Computed values

| compound | system | functional | shortest centre–ligand Y–Cl bond distance [Å] | maximum centre-to-ligand Y–Cl distance [Å] | r(Y-N) [Å] | smallest Cl–Y–Cl bond angle [°] | maximum Cl-Y-Cl angle [°] | smallest ∠(Cl–Y–N) [°] |
|---|---|---|---|---|---|---|---|---|
| gaseous YCl3(py) | name: trichloro(pyridine)yttrium | ωB97X-D3(BJ) | 2.456 | 2.467 | 2.393 | 116 | 121 | 97 |